Calculated properties

* monoclinic Lu₂HfO₅ (C2/c): PBEsol (remark: doubtful: two programs disagree under PBEsol) harmonic mean of the directional hole effective masses 1.264 m₀
* tetragonal NaCaAsO₄ (I4̄): PBEsol (remark: doubtful: two programs disagree under PBEsol) harmonic mean of the directional hole effective masses 6.658 m₀
* rhombohedral CrAlCl₆ (R3̄): HSE12s harmonic mean of the directional hole effective masses 0.821 m₀, Voigt–Reuss–Hill shear modulus 35.10 GPa, VRH Young's modulus 82.13 GPa, c11 75.85 GPa, c12 6.99 GPa, c13 29.15 GPa
* trigonal ordered Ba₀.₅Sr₀.₅AlGaO₄ (P3̄): LDA (remark: doubtful) harmonic mean of the directional hole effective masses 2.018 m₀
* RbNa4CuO2Se (P4/mmm): r2SCAN (remark: doubtful) harmonic mean of the directional hole effective masses 1.892 m₀
* rhombohedral LiBa₂AgBr₆ (R3): r2SCAN (remark: doubtful) harmonic mean of the directional hole effective masses 1.600 m₀
* YHTeSe (Pm): vdW-DF2 harmonic mean of the directional hole effective masses 0.402 m₀, highest Gamma-point phonon wavenumber of the calculated cell 2237 cm^-1, energy relative to the composition-weighted average of YHSe₂ and YHTe₂ in their P21/m forms 21.86 meV atom⁻¹
* orthorhombic ZnZrO₃ (Pnma): optB88-vdW harmonic mean of the directional hole effective masses 1.006 m₀
* rhombohedral LiThNS (R3̄m): WC harmonic mean of the directional hole effective masses 1.054 m₀
* Ca2Ge2TeSe3 (Pm): PBEsol harmonic mean of the directional hole effective masses 0.500 m₀, Voigt–Reuss–Hill shear modulus 33.23 GPa, VRH Young's modulus 82.51 GPa, highest Gamma-point phonon wavenumber of the calculated cell 229.1 cm^-1, energy relative to the composition-weighted average of CaGeTe₂ and CaGeSe₂ in their R3̄m forms 15.44 meV atom⁻¹, Poisson's ratio νH in the Hill approximation 0.241
* rhombohedral Cs₂AuH (R3̄m): r2SCAN harmonic mean of the directional hole effective masses 0.707 m₀
* rhombohedral Cd₃Zn₄Se₇ (R3m): PBEsol harmonic mean of the directional hole effective masses 0.234 m₀, Voigt–Reuss–Hill shear modulus 21.05 GPa, VRH Young's modulus 56.32 GPa, c11 88.75 GPa, c12 41.35 GPa